Calculated properties

Crystal; Symmetry; Case; Theory; Remark; Result
Ca₂Hf₃O₈; C2/m, monoclinic; (110) slab, 5.5-Å-thick slab; N12; -; IP 5.70 eV
Ag₄TiSiTe₆; Cm, monoclinic; -; r²SCAN+rVV10; doubtful: it includes the strain energy of another functional's geometry; enthalpy of formation -0.18 eV per atom
BaAl₂Po₄; I422, tetragonal; -; PET-MAD-S 1.6 (machine-learned potential); -; "elastic modulus C44 15.91 GPa; Poisson's ratio (Voigt–Reuss–Hill average) 0.241; longitudinal sound velocity v_l (polycrystalline) 2.510 km/s; polycrystalline transverse sound velocity 1.465 km/s; θ_D from the mean sound velocity 143.0 K"
CdSe (cadmium selenide); Fm-3m, cubic; Ru_{Cd} center, 6.25% Ru doping; DFT-r2SCAN; -; "length of lattice vector a 5.669 Å; average bond length at the dopant site (6 nearest neighbors) 2.566 Å; volume change per atom -0.865 %"
Ta₄Mo₃; R-3m, rhombohedral; (0001) slab, 13.1-Å-thick slab; EAM (force field); -; E_surf 2.89 J m⁻²
TiMo₃Se₆Te₂; Imm2, orthorhombic; Br_{Se} center (next to 3 Mo), on 1 of 12 sublattice sites; rVV10; -; substitution energy E_sub 0.10 eV
Ta₄AlSi; I422, tetragonal; (100) slab, 9.3-Å-thick slab; DFT-PBEsol; -; E_surf 3.07 J m⁻²
MgSO4; Pmn21; neutral O vacancy (site 1 of 3), 24-atom cell; HISS; -; "computed maximum bandgap in the neighbourhood of the Fermi energy 8.083 eV; computed HOMO-LUMO gap 8.083 eV"
CaSnO3; R-3; Mo substituting for Sn, 1 in 6; vdW-DF-C09; -; "net magnetic moment of the simulation cell (spin only) 2 μB; largest local spin magnetic moment μ_spin 1.483 μB"
Nb₆Ni₇; R-3m, rhombohedral; -; DFT-r2SCAN; -; enthalpy of formation -0.21 eV per atom
MgPtIn; F-43m; -; PET-OMat-S (machine-learned potential); -; compression modulus 81 GPa
Y₃Ag₃Si₂Ge; P-62m, hexagonal; (10-10) slab, 6.0-Å-thick slab; MS-PBEl; doubtful: it includes the strain energy of another functional's geometry; E_surf 1.48 J m⁻²
SrPtH₄; Immm, orthorhombic; (001) slab, 14.0-Å-thick slab; HSEsol; -; IP 6.66 eV
Tl₄InBr₅; I4/m, tetragonal; (100) slab, 10.3-Å-thick slab; vdW-DF3-opt1; doubtful: it includes the strain energy of another functional's geometry; E_surf 0.20 J m⁻²
Pd₂Sn₂Te₇Se; P1, triclinic; -; PET-MAD-S 1.6 (machine-learned potential); -; cell volume per atom 29.8 Å³/atom
InAu₅Sb₂; P2₁/m, monoclinic; (100) slab, 9.7-Å-thick slab; DFT-PBEsol; -; E_surf 0.49 J m⁻²